Computed values

formula; symmetry; theory; G-modulus [GPa]; Young's modulus of elasticity [GPa]
orthorhombic BeN₂Si; Pna2₁; r²SCAN; 188; 446